Computed values

compound & symmetry & theory & splitting of the top two valence bands [eV] \\
\hline
Fr$_{3}$H$_{2}$Cl & P$\bar{3}$m1, no. 164 & r2SCAN+rVV10 & 0.49 \\
lutetium pyrogermanate & P$\bar{1}$, no. 2 & DFT (r2SCAN) & 0.04 \\
MgBeSe$_{2}$ & I$\bar{4}$2d, no. 122 & DFT (r2SCAN) & 0.00 \\
potassium beryllium fluoroborate & R$\bar{3}$c, no. 167 & DFT (r2SCAN) & 0.00 \\